PBEsol predicts that the hcp Ru(0001) / Al3-terminated C15 Al2Ca(111) junction (stacking listed from the bottom, 4:1 coincidence supercell, up to 2.2% strain, close-packed rows aligned) (remark: the same calculation in r2SCAN missed its lab check; an idealized interface) has a work of adhesion between lower Ru and upper Al2Ca of 4.56 J/m².
RPBE predicts that the B20 CoSi(001) / 7 atomic planes of N-terminated rock-salt TaN(111) / B20 CoSi(001) junction (layers named in order from the bottom, domain matching 5:12:5 in surface cells, strain within 2.7%, close-packed rows offset in azimuth by 7° then 7° relative to the preceding layer) (remark: the same calculation in r2SCAN missed its lab check; an idealized interface; a layer is distorted or partly rebuilt; a small or negative work is unsure; a lower structure may exist) has a work of adhesion (between the lower CoSi and the TaN) of 0.08 J/m² and a work of adhesion, TaN and upper CoSi of 0.99 J/m².
r²SCAN gives the fcc Rh(111) / 6 atomic planes of Ta-terminated anti-CdI2-type Ta2N(0001) / fcc Rh(111) junction (listed from the bottom up, matched at 4:3:4 surface cells, strained by up to 0.6%, each crystal's close-packed rows turned from the last one's by 30° then 30°, the two leads aligned) (remark: this method missed its lab check; an idealized interface; it has moments that may be an artifact) a work of adhesion between the Ta2N and the upper Rh of 5.75 J/m².
r²SCAN predicts that Ir(111) under a methylated silica monolayer that faces it with 4 hydroxyl groups per Si8O12 cell (representing a low-k dielectric) (remark: not checked against measurements; an idealized interface) has a Wad of 0.097 J/m².
r²SCAN predicts that the fcc Cu(111)/TiN(111)/fcc Cu(111) junction with 7 atomic layers of N-terminated rock-salt TiN (layers named in order from the bottom, domain matching 13:9:13 in surface cells, strain within 1%, close-packed rows offset in azimuth by 14° then 14° relative to the preceding layer, one lead twinned relative to the other) (remark: this method missed its lab check; an idealized interface) has a work of adhesion between the TiN and the upper Cu of 1.85 J/m².
r²SCAN gives the C11b WSi2(110) / 4 atomic planes of bcc Ta(110) / C11b WSi2(110) junction (layers named in order from the bottom, domain matching 3:7:3 in surface cells, strain within 1.9%, close-packed rows offset in azimuth by 6° then 6° relative to the preceding layer) (remark: this method missed its lab check; an idealized interface) a W_adh between Ta and the upper WSi2 slab of 4.64 J/m².
RPBE gives the bcc Mo(110) / 4 atomic planes of rock-salt TaC(001) / bcc Mo(110) junction (listed from the bottom up, matched at 7:5:7 surface cells, strained by up to 0.8%, each crystal's close-packed rows turned from the last one's by 9° then 9°) (remark: the same calculation in r2SCAN missed its lab check; an idealized interface) a work of adhesion between the TaC and the upper Mo of 2.77 J/m².
RPBE+D4 gives the coincidence interface of Cu(111) with two sheets of 2H-MoS2 (19:12 surface unit cells, twist angle 6.6°, in-plane strain in MoS2 of -0.2% and -0.2%) (remark: the same calculation in r2SCAN missed its lab check; an idealized interface) a Wad of 1.74 J/m².
r²SCAN+rVV10 predicts that the coincidence interface of Si-terminated NiSi2(111) with Si-terminated 3C-SiC(111) (9:13 surface unit cells, twist angle 13.9°, in-plane strain in SiC of 2.9% and 2.9%) (remark: the same calculation in r2SCAN missed its lab check; an idealized interface; its electronic or magnetic state is unsure) has a Wad of 3.04 J/m² and a work of separation with each face keeping its interfacial atoms of 3.04 J/m².
PBEsol gives the fcc Ag(111) / fcc Cu(111) junction (listed from the bottom up, matched at 3:4 surface cells, strained by up to 0.3%, each crystal's close-packed rows turned from the last one's by 30°) (remark: the same calculation in r2SCAN missed its lab check; an idealized interface) a work of adhesion of Cu on Ag of 2.21 J/m².
RPBE predicts that the coincidence interface of tetragonal MoSi2(110) with N-terminated TiN(111) (4:9 surface unit cells, twist angle 0.1°, in-plane strain in TiN of 0.9% and 0.6%) (remark: the same calculation in r2SCAN missed its lab check; an idealized interface; a lower structure may exist) has a Wad of 1.73 J/m² and a work of separation with each face keeping its interfacial atoms of 2.51 J/m².
r²SCAN predicts that the bcc Mo(110) / Al-terminated θ-CuAl2(110) junction (listed from the bottom up, matched at 15:5 surface cells, strained by up to 2.8%, each crystal's close-packed rows turned from the last one's by 2°) (remark: this method missed its lab check; an idealized interface) has a work of adhesion between lower Mo and upper CuAl2 of 3.13 J/m².
RPBE gives the Rh2Si-terminated MnP-type RhSi(101) / 7 atomic planes of N-terminated rock-salt TiN(111) / Rh2Si-terminated MnP-type RhSi(101) junction (bottom-up layer order, 4:14:4 surface meshes in the common cell, largest strain 3.8%, in-plane misorientation of close-packed rows 8° between layers 1 and 2 and 8° between layers 2 and 3, crystal axes of the two leads aligned) (remark: the same calculation in r2SCAN missed its lab check; an idealized interface; a lower structure may exist) a work of adhesion, TiN and upper RhSi of 1.27 J/m².
PBEsol gives the bcc Mo(110) / D022 Al3Hf(112) junction (listed from the bottom up, matched at 12:3 surface cells, strained by up to 0.8%, close-packed rows parallel) (remark: the same calculation in r2SCAN missed its lab check; an idealized interface) a work of adhesion between lower Mo and upper Al3Hf of 4.30 J/m².
r²SCAN gives the N-terminated rock-salt TaN(111) / MnP-type NiSi(010) junction (bottom-up sequence, lattice matching 10:3 (surface cells), largest strain 1.7%, in-plane rotation of close-packed rows 7° per successive crystal) (remark: this method missed its lab check; an idealized interface) a W_adh for TaN (bottom)/NiSi (top) of 1.40 J/m².
r²SCAN predicts that Cu(111) under a methylated silica monolayer that faces it with 4 methyl groups per Si8O12 cell (representing a low-k dielectric) (remark: not checked against measurements; an idealized interface) has a Wad of 0.053 J/m².
PBEsol predicts that the Ti-terminated rock-salt TiN(111) / Al-terminated θ-CuAl2(110) junction (bottom-up sequence, lattice matching 19:7 (surface cells), largest strain 1.4%, in-plane rotation of close-packed rows 10° per successive crystal) (remark: the same calculation in r2SCAN missed its lab check; an idealized interface) has a W_adh for TiN (bottom)/CuAl2 (top) of 3.31 J/m².
r²SCAN gives 7 atomic planes of B1 TiN(111), Ti-terminated, between CsCl-type RuAl(110) electrodes (layers named in order from the bottom, domain matching 6:10:6 in surface cells, strain within 1.6%, close-packed rows offset in azimuth by 19° then 19° relative to the preceding layer) (remark: this method missed its lab check; an idealized interface) a work of adhesion, TiN and upper RuAl of 4.71 J/m².
r²SCAN+rVV10 predicts that the C54 TiSi2(001) / one sheet of h-BN / C54 TiSi2(001) junction (listed from the bottom up, matched at 1:4:1 surface cells, strained by up to 2.8%, each crystal's close-packed rows turned from the last one's by 29° then 29°, with a the shortest axis and c the longest, taking the sheet's zigzag rows) (remark: the same calculation in r2SCAN missed its lab check; an idealized interface) has a work of adhesion (between the h-BN and the upper TiSi2) of 0.54 J/m².
RPBE gives the interface in the body-centred cubic Mo(110)/CsCl-type IrAl(110) stack (stacking listed from the bottom, 4:2 coincidence supercell, up to 2.6% strain, close-packed rows aligned) (remark: the same calculation in r2SCAN missed its lab check; an idealized interface) a work of adhesion between lower Mo and upper IrAl of 4.14 J/m².
rev-vdW-DF2 gives the fcc Ir(111) / one sheet of h-BN / fcc Ir(111) junction (listed from the bottom up, matched at 13:16:13 surface cells, strained by up to 1.2%, each crystal's close-packed rows turned from the last one's by 14° then 14°, the two leads twinned, taking the sheet's zigzag rows) (remark: the same calculation in r2SCAN missed its lab check; an idealized interface) a work of adhesion (between the h-BN and the upper Ir) of 0.47 J/m².
r²SCAN predicts that the MnP-type NiSi(010) / Si-terminated fluorite NiSi2(111) junction (bottom-up sequence, lattice matching 4:9 (surface cells), largest strain 1.7%, in-plane rotation of close-packed rows 13° per successive crystal) (remark: this method missed its lab check; an idealized interface) has a W_adh for NiSi (bottom)/NiSi2 (top) of 2.13 J/m².
PBEsol predicts that the bcc Mo(110) / 4 atomic planes of bcc Ta(110) / hcp Ru(0001) junction (layers named in order from the bottom, domain matching 5:5:6 in surface cells, strain within 2.6%, close-packed rows offset in azimuth by 0° then 19° relative to the preceding layer) (remark: the same calculation in r2SCAN missed its lab check; an idealized interface) has a work of adhesion (between the lower Mo and the Ta) of 6.15 J/m² and an adhesion energy of the Ta/upper Ru interface of 5.24 J/m².
RPBE gives the hcp Ru(0001) / fluorite PtAl2(110) junction (listed from the bottom up, matched at 15:4 surface cells, strained by up to 1.5%, close-packed rows parallel) (remark: the same calculation in r2SCAN missed its lab check; an idealized interface; a lower structure may exist) a work of adhesion between lower Ru and upper PtAl2 of 3.21 J/m².